First-principles data

Calculations on Au substituting for Cu in NiCuAl2 (Fm-3m) (1 in 8) with r²SCAN yield a density of states within about 0.4 eV of the Fermi energy of 0.227 states/eV per atom.